DFT results

compound & space group & case & theory & remark & highest optical phonon frequency at Γ [cm-1] \\
\hline
LaCuGe2 & R-3m & - & HSE & without LO-TO splitting & 197 \\
AgCa$_2$Br$_5$ & C2/c & - & PET-OMat-S (machine-learned potential) & without LO-TO splitting & 191 \\
Cs$_2$AgCl$_7$ & I4/mmm & +1.6% uniaxial strain along [001] & r²SCAN & without LO-TO splitting & 353 \\
BiSO$_3$F & P2$_1$/m & - & GGA-PBEsol & without LO-TO splitting & 948 \\
ordered Hg$_{0.25}$Zn$_{0.75}$Te & Amm2 & - & GGA-PBEsol & without LO-TO splitting & 179 \\
LiCuGa2Se4 & I-4 & -0.75% uniaxial strain along [110] & GGA-PBEsol & without LO-TO splitting & 378 \\
Sr6AsN & C2/m & -3% uniaxial strain along [100] & GGA-PBEsol & without LO-TO splitting & 285 \\
ZrGe$_2$O$_6$ & P$\bar{3}$1m & - & GGA-PBEsol & without LO-TO splitting & 744 \\